First-principles data

We ran r2SCAN+rVV10 on magnesium and silicon co-doped GaN, hexagonal BN-like polymorph with planarity enforced, 8.33% and 8.33% of cation sites respectively (Ga₄₀Mg₄Si₄N₄₈ SQS supercell, one configuration, coherent with wurtzite (0001) at 0% biaxial strain) and found that its effective coordination of N atoms is 3.2 and its mean bond length around N is 1.845 Å.
We ran r2SCAN+rVV10 on zinc blende GaN with Li on 4.17% of the cation sites and Si on 8.33% of the cation sites (stress-free, one quasi-random Ga42Si4Li2N48 cell) and found that its effective coordination of N atoms is 3.8 and its mean bond length around N is 1.919 Å.
When rock salt AlN with In on 16.7% of the cation sites and Y on 16.7% of the cation sites (stress-free, one quasi-random Al32In8Y8N48 cell) is calculated with r2SCAN+rVV10, the effective coordination of N atoms is 5.0 and the mean bond length around N is 2.098 Å.
We ran r2SCAN+rVV10 on layered hexagonal (held flat) GaN with Zn on 37.5% of the cation sites and Mo on 12.5% of the cation sites (stress-free, one quasi-random Ga24Zn18Mo6N48 cell) (remark: an electronic state is unsure) and found that its effective coordination of N atoms is 3.7 and its mean bond length around N is 1.963 Å.